formula & case & method & remark & result \\
\hline
aqueous-phase Si-N cleavage by HF + HCl in Si(NHSiH$_{3}$)(NH$_{2}$)$_{2}$-NHSiH$_{3}$ (SiN cluster model) & 3 additional explicit water molecules, 1 M preassociated etchant, associative pathway & ωB97M-V/SMD//B3LYP-D4 & this method missed its lab check & electronic energy of the pre-reaction complex with respect to the separated reactants -105.8 kJ/mol; ΔE‡_el (separated reactants → TS1, Si-F bond formation) -99.9 kJ/mol; electronic energy of the first intermediate (adduct) relative to the separated reactants -197.6 kJ/mol; ΔE$_{el}$(TS2, Si–O formation) vs. separated reactants -159.0 kJ/mol; electronic energy of the addition intermediate Int2 relative to the separated-reactant asymptote -169.7 kJ/mol; ΔE$_{el}$ for separated reactants → TS3 (2 H transferred) -142.9 kJ/mol \\
Ge–Si bond-breaking reaction in the etching of SiGe by aqueous HF$_{2}$⁻ with NH$_{4}$⁺, modeled by the Ge(OH)$_{3}$-SiH$_{3}$ cluster & 3 additional explicit water molecules, 1 M preassociated etchant, associative pathway & ωB97M-V/SMD//B3LYP-D4 & this method missed its lab check & electronic energy of the pre-reaction complex with respect to the separated reactants -51.3 kJ/mol; ΔE‡_el (separated reactants → TS1, Ge-F bond formation) -22.8 kJ/mol; relative electronic energy of the adduct intermediate (separated reactants set to zero) -34.4 kJ/mol; electronic energy of TS2 (Ge–Si bond cleavage and 2 H transfers) relative to separated reactants 99.2 kJ/mol; E$_{elec}$(PC) rel. to isolated reactants -49.8 kJ/mol \\
the aqueous cleavage of the Si-N bond of Si(OSi(OH)3)(OH)2-NHSiH3 (a cluster model of nitride with silica on it) by HF with HCl & 3 further explicit waters, etchant at 1 mol/L, its parts already together, associative path & ωB97M-V/SMD//B3LYP-D4 & this method missed its lab check & electronic energy of the pre-reaction complex with respect to the separated reactants -80.2 kJ/mol; ΔE$_{elec}$ of TS1 (Si–F formation, H transfer) vs. separated reactants -73.6 kJ/mol; relative electronic energy of the adduct intermediate (separated reactants set to zero) -127.1 kJ/mol; relative electronic energy of TS2 (Si-N scission, separated reactants as zero) -99.7 kJ/mol; E$_{elec}$(PC) rel. to isolated reactants -162.4 kJ/mol \\
In–P bond scission in In(OH)$_{2}$(H$_{2}$O)-PH$_{2}$, a molecular model of InP, via acidic hydrolysis with H$_{3}$O⁺ in water & no additional explicit waters, 1 M etchant, hydrolysis path & ωB97M-V/SMD//B3LYP-D4 & this method missed its lab check; includes the metal's uptake of water; the metal may hold too few waters; with so few waters the separated reactants lie too high, so the etchant seems too reactive & electronic energy of the pre-reaction complex with respect to the separated reactants -133.0 kJ/mol; electronic energy of the first transition state relative to the separated reactants (2 H transfers) -10.6 kJ/mol; electronic energy of the intermediate relative to the separated reactants (with the bond whole and no new group other than water on the metal) -85.9 kJ/mol; relative electronic energy of TS2 (In-P scission, separated reactants as zero) -51.9 kJ/mol; E$_{elec}$(PC) rel. to isolated reactants -54.6 kJ/mol \\